Computed values

crystal & symmetry & method & ⟨d⟩ from the In site to its 4 NNs [angstrom] \\
\hline
In$_{3}$As$_{2}$Sb & Cm, No. 8 & r2SCAN & 2.713 \\